Computed values

According to DFT-LDA, In₃Y₂SbTe₆ [Cm] (remark: doubtful: it includes the strain energy of another functional's geometry) has an E_f of -0.67 eV atom⁻¹. According to HSE06 hybrid DFT, Mo₂InC [P6̄m2] has an E_f of 0.13 eV atom⁻¹.